Calculated properties

tetragonal beryllium silver tin sulfide (BeAg2SnS4) (space group No. 82) | DFT (PBEsol) | lowest zone-centre optic mode frequency (negative when imaginary): 35.51 cm⁻¹
trigonal NbMoSSe3 (space group No. 156) | r2SCAN+D3(BJ) | lowest zone-centre optic mode frequency (negative when imaginary): 24.28 cm⁻¹